DFT results

1. AgGa [Pm-3m, No. 221], fixed IrGa cell: DFT-PBEsol (remark: without LO-TO splitting) highest-frequency Γ mode without LO–TO splitting 199 1/cm
2. FeCoNiSi6 [Imm2, No. 44]: SevenNet-l3i5 (machine-learned potential) (remark: without LO-TO splitting) highest-frequency Γ mode without LO–TO splitting 401 1/cm